Simulation summary

| formula | space group | functional | V/N [Å^3/atom] |
|---|---|---|---|
| ordered Sn0.25Si0.75 | R3m, no. 160 | r2SCAN meta-GGA | 23.5 |
| ordered In0.75Ga0.25Se0.5S0.5 | R3m, no. 160 | PBEsol+D3 | 25.4 |